Calculated properties

crystal & space group & case & expt. & method & remark & result \\
\hline
HfTa₃Ga₂N₂ & P3m1, trigonal & - & - & SevenNet-0 (machine-learned potential) & doubtful: it relaxed to a cell whose proportions differ from the given one's by over 8% & Voigt–Reuss–Hill shear modulus 53.89 GPa; VRH-averaged elastic modulus E 147.7 GPa; elastic tensor component C11 248.0 GPa; elastic tensor component C12 136.8 GPa; elastic tensor component C13 171.0 GPa; elastic tensor component C33 270.0 GPa \\
RuWO₅ & I4mm, tetragonal & - & - & DFT-HSE06 & - & magnetic moment per atom 0.29 μB/atom \\
AlRhF6 & R-3 & +3% uniaxial strain along [1-100] & - & DFT-HSE06 & - & calculated minimum direct band gap 4.307 eV \\
InAlSb2 & R3m & - & - & DFT (LDA) & - & lowest Γ-point phonon frequency excluding acoustic modes (imaginary reported as negative) 30.14 cm⁻¹ \\
LuSc₂Co₃C₆ & C2, monoclinic & - & - & DFT (LDA) & doubtful: it includes the strain energy of another functional's geometry & excess enthalpy over a mechanical mixture of Amm2 ScCoC₂ and Amm2 LuCoC₂ 6.980 meV/atom \\
V₂CSn MAX phase & - & - & - & SevenNet-0 (machine-learned potential) & - & lowest Γ-point phonon frequency excluding acoustic modes (imaginary reported as negative) 57.80 cm⁻¹ \\
white P & P-1, triclinic & P = 1.5 GPa & P (fibrous red phosphorus, P-1) at ambient pressure: band gap 1.9 eV & HSE06+D3(BJ) & - & calculated bandgap 2.69 eV \\
Sr₄TiSnO₈ & C2/m, monoclinic & - & - & rigid-ion Morse (force field) & doubtful: the cell and its end members may not have kept one structure & excess enthalpy over a mechanical mixture of Cmce Sr₂SnO₄ and Cmce Sr₂TiO₄ -1.805 meV/atom \\
CTe2 & Pa-3 & at 1.5 GPa & - & r²SCAN+D3(BJ) & - & volume per atom 31.5 A^3/atom \\
Mg2CdZn2O5 & R3m & - & - & DFT-r2SCAN & - & harmonic mean of the directional hole effective masses 0.794 mₑ \\
InGa₃N₃As & Cm, monoclinic & +3% biaxial (010) strain at constant perpendicular cell length & - & DFT-r2SCAN & - & mean NN distance 2.072 angstrom; distance from arsenic to the closest atom in its first coordination shell 2.375 angstrom; maximum first-shell bond length around arsenic 2.592 angstrom \\
CaCuAgSi₂ & I-4m2, tetragonal & - & - & N12 & - & ΔHf -0.33 eV atom⁻¹ \\
Rb₂LuBiS₄ & P2/m, monoclinic & P = 4 GPa & - & DFT-PBEsol & - & volume per atom 24.8 A^3/atom \\
GaAl₃AsP₂Sb & Cm, monoclinic & - & - & PET-OMat-S (machine-learned potential) & - & aggregate compressional wave velocity VP 5.683 km/s; vt (polycrystal) 3.243 km/s; Debye temperature derived from elastic moduli 373.6 K \\
MgBeZn₂Se₄ & R3m, rhombohedral & - & - & DFT-HSE06 & - & ΔHf -0.97 eV atom⁻¹ \\
Mg₄RhZn & P4/mmm, tetragonal & - & - & SevenNet-l3i5 (machine-learned potential) & - & Voigt–Reuss–Hill shear modulus 13.64 GPa; VRH-averaged elastic modulus E 36.94 GPa; elastic tensor component C11 79.74 GPa; elastic tensor component C12 50.69 GPa; elastic tensor component C13 50.26 GPa; elastic tensor component C33 41.39 GPa \\
Rh₂GaGe & Fm-3m, cubic & - & - & DFT-r2SCAN & - & volume per atom 13.9 A^3/atom \\
Ba₂SnI₆ & C2/m, monoclinic & - & - & r²SCAN+rVV10 & doubtful & CBM effective mass 0.71 mₑ \\
O & Cmcm, orthorhombic & P = 3 GPa & - & DD-r²SCANH & - & calculated minimum direct band gap 1.959 eV \\
EuGe2-type BaSi₂ & - & - & - & WC & - & average DOS within approximately ±0.2 eV of the Fermi level 0.330 states/eV per atom; average vF 5.668 10⁵ m/s \\
Ti4GaSiC2 & P-6m2 & - & - & DFT-r2SCAN & - & resistivity ρ at 300 K 20.4 uOhm cm \\
CuHg2InTe4 & Cm & +2.4% biaxial strain in the (010) plane & - & DFT-r2SCAN & - & lattice parameter along the a axis 17.21 angstrom; lattice constant b 4.426 angstrom; lattice parameter c 7.999 angstrom; ρ 6.707 g/cm³; mean NN distance 2.733 angstrom; distance from mercury to the closest atom in its first coordination shell 2.799 angstrom \\
RaSnO₃ & Pm-3m, cubic & - & - & DFT-PBEsol & doubtful: two programs disagree under PBEsol & static dielectric constant κ 19.8 \\
Ba2La4S5O3 & Cm & - & - & r²SCAN+D4 & - & ε∞ (isotropic average) 4.513; directionally averaged long-wavelength refractive index 2.124 \\
AgGaTe₂O₈ & C2/m, monoclinic & with the lattice vectors of AgInTe₂O₈ & - & DFT-PBEsol & without LO-TO splitting & maximum zone-center phonon frequency (no LO-TO splitting) 781 cm⁻¹ \\
SnSc₂Se₄ & R-3m, rhombohedral & - & - & r²SCAN+rVV10 & - & lowest Γ-point phonon frequency excluding acoustic modes (imaginary reported as negative) 49.31 cm⁻¹ \\
Sc₂MgSe₄ & R3m, rhombohedral & - & - & SevenNet-l3i5 (machine-learned potential) & - & lowest Γ-point phonon frequency excluding acoustic modes (imaginary reported as negative) 46.42 cm⁻¹ \\
Al₂Cu₃Ge & R-3m, rhombohedral & - & - & PET-OMat-S (machine-learned potential) & - & elastic tensor component C44 11.97 GPa; Voigt-Reuss-Hill Poisson ratio ν_VRH 0.423; aggregate compressional wave velocity VP 4.402 km/s; vt (polycrystal) 1.603 km/s; Debye temperature derived from elastic moduli 223.6 K \\
RhPt₂ & P-3m1, trigonal & - & - & DFT-PBEsol & - & volume per atom 14.5 A^3/atom \\
LiNi₂P₂ & I4/mmm, tetragonal & +4.5% isotropic strain within the (001) plane & - & optB88-vdW & - & calculated bandgap 0.00 eV \\
MgCd2Se2Te & Imm2 & - & - & PET-OMat-S (machine-learned potential) & - & lowest Γ-point phonon frequency excluding acoustic modes (imaginary reported as negative) 42.87 cm⁻¹ \\
Li₃Sb & Pm-3n, cubic & - & Li3Sb (hexagonal, P63/mmc): band gap 1.0 eV (n-type photocathode) & DFT-HSE06 & - & calculated bandgap 0.89 eV \\